At the r²SCAN+U level, Co$_{2}$O$_{3}$ [I4$_{1}$/amd] shows a bulk modulus of 178 GPa. At the r2SCAN level, AuTa4TeW2 [Cmcm] shows a bulk modulus of 165 GPa. According to r2SCAN, ScCoGe [I4/mmm] has a bulk modulus of 107 GPa. According to r2SCAN, La$_{3}$Ge$_{5}$ [P$\bar{6}$2c] has a bulk modulus of 72 GPa. At the r2SCAN level, LiYHf5Zr10O30 [P1] shows a bulk modulus of 184 GPa. According to r²SCAN+D4, AlGeH$_{3}$CO$_{3}$ [R$\bar{3}$] has a bulk modulus of 36 GPa. At the r²SCAN+U level, Mg$_{3}$FeSi$_{4}$O$_{12}$ [Pm] shows a bulk modulus of 260 GPa. According to r2SCAN, Ca$_{36}$SnN$_{12}$Te$_{17}$ [C2] has a bulk modulus of 49 GPa. At the r2SCAN level, Ti7Co6Sn7 [R3] shows a bulk modulus of 117 GPa. At the r2SCAN level, Be$_{4}$Ga$_{5}$Al$_{3}$O$_{16}$ [P$\bar{1}$] shows a bulk modulus of 226 GPa. According to r²SCAN+rVV10, Be2GeTe4 [P-42c] has a bulk modulus of 45 GPa. According to r2SCAN, NiZr$_{7}$Te$_{14}$ [P$\bar{3}$] has a bulk modulus of 34 GPa. According to PBEsol, KGeTe2 [P-421c] has a bulk modulus of 8 GPa. At the r²SCAN+rVV10 level, K$_{5}$Tl$_{3}$O [Immm] shows a bulk modulus of 14 GPa. According to r2SCAN, B2 IrGa has a bulk modulus of 246 GPa. According to r²SCAN+rVV10, Sr4LaAsSe4 [I4/mmm] has a bulk modulus of 52 GPa. According to r2SCAN, Cu2ReCl6 [C2/c] has a bulk modulus of 13 GPa. According to r2SCAN, NaAc$_{3}$CdO$_{6}$ [R$\bar{3}$c] has a bulk modulus of 116 GPa. At the r2SCAN level, Ti8C2N5 [P41212] shows a bulk modulus of 248 GPa. At the r²SCAN+rVV10 level, BaLu$_{2}$Hf$_{4}$S$_{12}$ [C2/m] shows a bulk modulus of 40 GPa. At the r²SCAN+rVV10 level, Sc4Se5S [F222] shows a bulk modulus of 56 GPa. At the r2SCAN level, Si$_{7}$N$_{8}$ [Imm2] shows a bulk modulus of 179 GPa. At the r2SCAN level, HfTaN$_{2}$ [P6$_{3}$/mmc] shows a bulk modulus of 316 GPa. According to r2SCAN, La$_{4}$AlBiTe$_{2}$ [P4/mmm] has a bulk modulus of 52 GPa.